Calculated properties

- gas-phase ion-pair formation e⁻ + SiMe3(NHtBu) → SiMe3⁻ + NHtBu⁺ (rearranged) + e⁻: B2GP-PLYP-D3(BJ)//ωB97X-D3(BJ) (remark: not checked against measurements) thermochemical threshold energy at 0 K 8.48 eV
- appearance of H⁺ from gaseous InHI under electron impact (co-products: InI + 2 e⁻): PBE0-D3(BJ)//ωB97X-D3(BJ) (remark: not checked against measurements) thermochemical threshold energy at 0 K 14.50 eV
- gas-phase dissociative electron attachment e⁻ + CrO2H(OiPr) → CrO2(OiPr)⁻ + H: PBE0-D3(BJ)//ωB97X-D3(BJ) (remark: not checked against measurements; the double hybrid and the other functionals disagree) thermochemical threshold energy at 0 K -0.47 eV
- gas-phase dissociative electron attachment e⁻ + InMe(NHtBu) → InMe + NHtBu⁻: ωB97M-V//ωB97X-D3(BJ) (remark: not checked against measurements) thermochemical threshold energy at 0 K 0.64 eV
- gas-phase dissociative electron attachment e⁻ + SnMe3(NHtBu) → SnMe2(NHtBu)⁻ + CH3: B2GP-PLYP-D3(BJ)//ωB97X-D3(BJ) (remark: not checked against measurements) thermochemical threshold energy at 0 K 1.10 eV
- gas-phase dissociative electron attachment e⁻ + AuMe(PMe3) → Au(PMe3)⁻ (as loosely held pieces) + CH3: r2SCAN-D4//ωB97X-D3(BJ) (remark: not checked against measurements) thermochemical threshold energy at 0 K 2.03 eV
- dissociative electron attachment to gas-phase Ti(SiCl$_{3}$)Cl$_{3}$ forming SiCl$_{3}$⁻ and TiCl$_{3}$: ωB97M-V//ωB97X-D3(BJ) (remark: not checked against measurements) thermochemical threshold energy at 0 K -1.37 eV
- O-atom loss on electron ionization of gaseous WOF (products: WF⁺ + O + 2 e⁻): PBE0-D3(BJ)//ωB97X-D3(BJ) (remark: not checked against measurements) thermochemical threshold energy at 0 K 15.62 eV
- the gas-phase dissociative ionization e⁻ + Si(iBu)F3 → SiF3 + iBu⁺ (rearranged) + 2 e⁻: B2GP-PLYP-D3(BJ)//ωB97X-D3(BJ) (remark: not checked against measurements) thermochemical threshold energy at 0 K 10.60 eV
- gas-phase dissociative ionization e⁻ + BMe(OH) → B(OH)⁺ + CH3 + 2 e⁻: CCSD(T)//ωB97X-D3(BJ) (remark: not checked against measurements) thermochemical threshold energy at 0 K 12.01 eV
- ionizing electron–La(SiH$_{3}$)$_{3}$ collision producing La(SiH$_{3}$)$_{2}$ + SiH$_{3}$⁺ + 2e in the gas phase: ωB97M-V//ωB97X-D3(BJ) (remark: not checked against measurements) thermochemical threshold energy at 0 K 10.31 eV
- Cl⁻ formation from gaseous CoHCl$_{2}$ by electron-induced ion-pair dissociation, leaving a rearranged CoHCl⁺ fragment: r2SCAN-D4//ωB97X-D3(BJ) (remark: not checked against measurements) thermochemical threshold energy at 0 K 8.51 eV
- ion-pair production in the gas phase (e + SiHBr$_{2}$I → SiBr$_{2}$I⁺ + H⁻ + e): PBE0-D3(BJ)//ωB97X-D3(BJ) (remark: not checked against measurements) thermochemical threshold energy at 0 K 10.40 eV
- the gas-phase dissociative electron attachment e⁻ + disilazane → SiH3NH⁻ + SiH3: r2SCAN-D4//ωB97X-D3(BJ) (remark: not checked against measurements) thermochemical threshold energy at 0 K 2.41 eV
- dissociative electron capture by gaseous BiF$_{5}$ to give BiF$_{4}$⁻ and atomic fluorine: CCSD(T)//ωB97X-D3(BJ) (remark: not checked against measurements) thermochemical threshold energy at 0 K -2.46 eV
- Cl-atom loss on electron ionization of gaseous OsOCl$_{2}$ (products: OsOCl⁺ + Cl + 2 e⁻): ωB97M-V//ωB97X-D3(BJ) (remark: not checked against measurements; includes a large, rough spin-orbit shift; a ground state's spin is unsure) thermochemical threshold energy at 0 K 13.12 eV